First-principles data

1. monoclinic zirconium(IV) oxide(001) surface [P21/c, monoclinic], film thickness 10.4 Å: DFT (r2SCAN) ionisation energy 7.33 eV
2. SnGeO4 [Cmmm], (100) surface, 12.9 Å film: DFT-PBEsol ionisation energy 8.00 eV
3. PbSbAsO6(11-20) surface [P312, trigonal], film thickness 10.4 Å: DFT (r2SCAN) ionisation energy 7.54 eV
4. ilmenite-type nickel titanium trioxide(0001) surface, film thickness 9.2 Å: DFT-PBE ionisation energy 5.32 eV
5. BiSbTe3 [R3m, rhombohedral], 2D sheet, 2-layer: PBE+D3(BJ) (remark: doubtful) ionisation energy 4.85 eV
6. SrCaO2(11-20) surface [P-6m2, hexagonal], film thickness 8.5 Å: PBE+D3(BJ) ionisation energy 2.34 eV
7. WMoTe4 [C2/m, monoclinic], 2D sheet, 1 monolayer: RPBE ionisation energy 4.66 eV
8. hexagonal lanthanum sesquioxide(0001) surface [P-3m1, trigonal], film thickness 12.1 Å: HSE06@PBE ionisation energy 6.62 eV
9. WTeS [C2/m, monoclinic], 2D sheet, 1 monolayer: PBE+D3(BJ) ionisation energy 4.77 eV
10. ZrNCl, sheet: PBE+D2 ionisation energy 6.64 eV
11. GaAlBAs3(11-20) surface [P3m1, trigonal], film thickness 3.8 Å: DFT-PBE ionisation energy 5.48 eV
12. ScInN2(10-10) surface [R-3m, rhombohedral], film thickness 3.8 Å: DFT-PBEsol ionisation energy 4.44 eV
13. Bi3Sb3Se3Te2S4, 2D sheet: DFT-PBEsol ionisation energy 5.57 eV
14. InGaSe2 [R3m, rhombohedral], 2D sheet, 2-layer: PBE+D3(BJ) (remark: doubtful) ionisation energy 5.73 eV
15. ScGe2SbSe5, 2D sheet: BLYP (remark: doubtful) ionisation energy 6.08 eV
16. BiNbS2Se2 [Pm, monoclinic], 2D sheet, 2-layer: hybrid DFT (HSE06) (remark: doubtful) ionisation energy 5.73 eV
17. platinum disulphide [P-3m1, trigonal], 2D sheet, 3-layer: DFT-PBE ionisation energy 5.38 eV
18. In3PAsSb, (100)-cut slab, ~9 Å slab cut parallel to the {100} planes of the tetragonal parent structure: SCAN ionisation energy 4.85 eV
19. CaAl2Si2-type BaCd2As2 [P-3m1], (10-11) surface, 6.9 Å film: DFT (LDA) ionisation energy 4.27 eV
20. GaAlN2 [P4/mmm], (110) surface, 16.6 Å film: HSE06@PBE ionisation energy 5.12 eV
21. diantimony triselenide, 2D sheet: PBEsol+D3(BJ) ionisation energy 5.50 eV
22. cubic germanium(II) telluride(100) surface, film thickness 17.9 Å: DFT (r2SCAN) ionisation energy 4.36 eV
23. Ta2O5 [Pmmn], (010) surface, 13.1 Å film: DFT-PBE ionisation energy 5.59 eV
24. AlGa3N4, sheet: hybrid DFT (HSE06) ionisation energy 6.01 eV